formula & space group & system & method & result \\
\hline
Pt$_2$TaS$_2$Se$_4$ & P3m1, trigonal & uniaxial strain ∥ [11$\bar{2}$0]: +2% & HSE06+D3(BJ) & theoretical E$_g$ 0.00 eV \\
SnAu$_6$Pd & I4/mmm, tetragonal & - & vdW-DF-C09 & density of states within about 0.2 eV of the Fermi energy 0.262 states/eV per atom \\